monoclinic hafnium dioxide, (Ba_Hf + Sn_Hf) complex, charge -1, spin 1/2, about C1 symmetry, nucleus: O with 3 Hf at 2.05 to 2.11 Å, 2.61 Å from the atom with the most spin; r2SCAN on HSE06 geometries (remark: in a test radical the isotropic part was over 25% off the all-electron value); isotropic ¹⁷O hyperfine coupling a -9.72 MHz; axial ¹⁷O hyperfine coupling b (A∥ = a + 2b) -5.56 MHz